First-principles data

We ran DFT-r2SCAN on monoclinic Sc3Hf2Ni2Cu3Sn5 [#5] and found that its net magnetic moment is 0.0 μB/atom.

We ran DFT-HSE06 on orthorhombic Pd7Se4 [#18] and found that its net magnetic moment is 0.0 μB/atom.

We ran DFT-r2SCAN on SrBi6O4(PO4)4 [P-1] and found that its net magnetic moment is 0.0 μB/atom.

We ran r²SCAN+rVV10 on rhombohedral NaInSe2 [#166] and found that its net magnetic moment is 0.0 μB/atom.

When cubic La3Al2B3O12 [#230] is calculated with DFT-r2SCAN, the net magnetic moment is 0.0 μB/atom.

When trigonal Li3Sr2AgTe4 [#164] is calculated with r²SCAN+rVV10, the net magnetic moment is 0.0 μB/atom.

We ran r²SCAN+U on tetragonal barium cuprate [#123] and found that its net magnetic moment is 0.0 μB/atom.

We ran r²SCAN+rVV10 on tetragonal Li7BiS2 [#109] and found that its net magnetic moment is 0.0 μB/atom.

When β-SeO2 [Pmc21] is calculated with r²SCAN+rVV10, the net magnetic moment is 0.0 μB/atom.

We ran DFT-r2SCAN on Y7As3Se6 [C2/m] and found that its net magnetic moment is 0.0 μB/atom.

When Sc2TaS6 [R-3] is calculated with vdW-DF-cx, the net magnetic moment is 0.0 μB/atom.

When monoclinic CaAlSiBO6 [#5] is calculated with DFT-r2SCAN, the net magnetic moment is 0.0 μB/atom.

When orthorhombic Gd3NTe3 [#62] is calculated with DFT-r2SCAN (remark: the magnetic order is undecided), the net magnetic moment is 1.0 μB/atom.

When orthorhombic GeIrO4 [#65] is calculated with DFT-HSE06 (remark: the magnetic order is undecided), the net magnetic moment is 0.0 μB/atom.

When orthorhombic Ni26Zn8N9 [#38] is calculated with DFT-r2SCAN, the net magnetic moment is 0.0 μB/atom.

We ran r²SCAN+rVV10 on Cd3S2Cl2 [R-3m] and found that its net magnetic moment is 0.0 μB/atom.